Task: estimate the PET-MAD-S 1.6 (machine-learned potential) result for hexagonal Hf$_{3}$NbC$_{2}$Si$_{2}$ [P$\bar{6}$m2, No. 187].
Answer: transverse elastic wave velocity in the polycrystal 3.077 km/s and Θ$_{D}$ (elastic) 411.9 K